HCOOH* on Rh(211) with C5H5 preadsorbed at 1.7 nm⁻², simulation cell of 1.78 nm² in the surface plane / optB88-vdW//rev-vdW-DF2 (remark: the same calculation in rev-vdW-DF2 missed its lab check on clean surfaces; the search may have missed a lower arrangement of the layer; the clean surface's cell may differ in width) / adsorption energy penalty vs. the clean surface (positive = weaker binding): -0.01 eV
Mo(C6H6)(CO)3 adsorbed on Mo(110) already carrying 9.1 CO adsorbates per square nanometre, simulation cell of 1.75 nm² in the surface plane / r2SCAN+rVV10//rev-vdW-DF2 (remark: the same calculation in rev-vdW-DF2 missed its lab check on clean surfaces; it may split as it lands) / adsorption energy penalty vs. the clean surface (positive = weaker binding): 0.52 eV
Ir(hfac)(CO)2 adsorbed on Ir(211) precovered with 2.2 B per nm², 1.82 nm² cell, hfac: hexafluoroacetylacetonate / r2SCAN+rVV10//rev-vdW-DF2 (remark: the same calculation in rev-vdW-DF2 missed its lab check on clean surfaces; an adsorbed state may be short-lived; it binds differently on the clean surface) / adsorption energy penalty vs. the clean surface (positive = weaker binding): 1.11 eV
CH3 adsorbate on Ru(0001) precovered with acetylacetonate (acac) at an areal density of 2.5 nm⁻², 1.59 nm² cell, acac: acetylacetonate / r2SCAN+rVV10//rev-vdW-DF2 (remark: the same calculation in rev-vdW-DF2 missed its lab check on clean surfaces; the clean surface's cell may differ in width) / adsorption energy penalty vs. the clean surface (positive = weaker binding): 0.02 eV